DFT results

Crystal  Symmetry  Functional  Remark  HfZr₂TiO₈–HfZr₂TiS₈ mixing energy (C222 endmembers as reference) [meV/atom]
monoclinic TiZr₂HfS₄O₄  No. 5  CAM-B3LYP  doubtful: it includes the strain energy of another functional's geometry  208.8